## LuFeNO (space group P4/mmm)
PBEsol+SOC results
theoretical band gap: 0.00 eV

## Hf-Ir-Rh compound Hf6Ir5Rh (space group P-1), neutral interstitial hafnium, pure-element reservoirs, 24-atom supercell
PET-OMat-S (machine-learned potential) results
formation enthalpy: 5.10 eV

## MgZn7S4Se4 (space group Cm), I substituting for S (site 2 of 4), 1 in 8
r2SCAN meta-GGA results
remark: doubtful: the cell may not be fully relaxed
lattice parameter along the a axis: 14.72 Å
b: 3.992 Å
lattice parameter c: 13.83 Å
mean distance between the dopant and its 4 nearest neighbours: 2.823 Å
volumetric strain based on volume per atom: 4.245 %

## Fe-Co-Ni-Pd compound Fe4Co6Ni5Pd (space group P1)
MACE-MPA-0 (machine-learned potential) results
volume per atom: 11.6 Å^3/atom

## gallium aluminum selenide GaAlSe3 (space group R3c)
DFT (PBEsol) results
remark: doubtful: the gap is so narrow that the bands may be inverted
conduction-band effective mass: 0.05 m₀

## vacancy-ordered double perovskite cesium tellurium iodide, neutral iodine vacancy, 36 atoms per supercell
DFT (PBEsol) results
total magnetization of the cell: 1 μ_B
maximum local spin moment: 0.341 μ_B

## barium strontium tungsten oxide Ba2SrWO6 (space group C2/m), selenium at the oxygen position (5-fold site), on 1 of 24 sublattice sites
MS1 results
remark: doubtful: it includes the strain energy of another functional's geometry
ΔE_sub: 3.63 eV

## rhodium monoboride (space group P63/mmc), (10-10) face, film 8.7 angstroms in thickness
r2SCAN+rVV10 results
DOS near E_F (about ±0.2 eV): 0.216 states/eV per atom

## Ti-Rh-Pt compound Ti5Rh4Pt (space group P4/mmm), (110) face, film 4.1 angstroms in thickness
r2SCAN+SOC results
remark: doubtful: it includes the strain energy of another functional's geometry
γ_surf: 2.01 J m-2

## Co-Pt-Ni compound CoPt2Ni (space group R-3m), (11-20) face, film 6.7 angstroms in thickness
HISS results
remark: doubtful: it includes the strain energy of another functional's geometry
γ_surf: 2.00 J m-2

## SnGe3STeSe2 (space group Pm)
SevenNet-l3i5 (machine-learned potential) results
formation energy per atom: -0.24 eV per atom

## Pt-In compound Pt2In3 (space group P-3m1), iridium at the indium position (6-fold site), on 1 of 18 sublattice sites
r2SCAN meta-GGA results
lattice parameter along the a axis: 4.561 Å
lattice parameter c: 5.555 Å
mean distance between the dopant and its 6 nearest neighbours: 2.865 Å
volumetric strain based on volume per atom: -0.851 %

## Sr-Ca-Au compound Sr2CaAu2 (space group P4/mbm), neutral antisite strontium on the calcium sublattice, 40 atoms per supercell
r2SCAN meta-GGA results
mean outward relaxation of the nearest neighbours around the defect: 0.067 Å
maximum host-atom displacement: 0.067 Å

## Y2Ni3Cu (space group P63/mmc), (10-10) surface, 4.4 Å film
DFT-LDA results
work function φ: 3.36 eV

## Ru-Ir-Ni-Al compound RuIr2NiAl4 (space group P4mm), (110) face, film 4.2 angstroms in thickness
r2SCAN+rVV10 results
γ_surf: 2.60 J m-2

## La-Ag-Zn compound LaAgZn2 (space group Fm-3m), neutral lanthanum vacancy, 32 atoms per supercell
HSEsol results
DOS near E_F (about ±0.4 eV): 0.488 states/eV per atom

## Nb2Pt2Se3STe4, sheet
WC results
remark: doubtful
work function φ: 4.48 eV

## Pd-Sn compound PdSn5 (space group Fmmm)
DFT-LDA results
DOS near E_F (about ±0.4 eV): 0.424 states/eV per atom

## Ni-Au-Zn compound NiAu2Zn2 (space group C2/m), (001) face, film 10.6 angstroms in thickness
DFT (PBEsol) results
γ_surf: 0.95 J m-2

## TaW4S9Te (space group R3m)
GFN1-xTB (tight binding) results
DOS near E_F (about ±0.4 eV): 0.289 states/eV per atom

## Ca-Pd compound Ca5Pd2 (space group C2/c), (001) face, film 7.6 angstroms in thickness
HSE06 hybrid DFT results
theoretical band gap: 0.00 eV

## CdAl2SnO6 (space group R3)
DFT (PBEsol) results
theoretical maximum gap around the Fermi energy: 2.185 eV
theoretical energy of the lowest unoccupied state relative to the highest occupied state: 2.185 eV

## CaPS3 (space group P21/c), oxygen at the sulfur position (site 3 of 3), on 1 of 24 sublattice sites
HISS results
remark: doubtful: the cell isn't fully relaxed
theoretical maximum gap around the Fermi energy: 4.906 eV
theoretical energy of the lowest unoccupied state relative to the highest occupied state: 4.906 eV

## Ga6P2As3Sb (space group Pm), Pb substituting for Ga (next to 1 As and 3 P), 1 in 12
DFT (PBEsol) results
ΔE_sub: 1.61 eV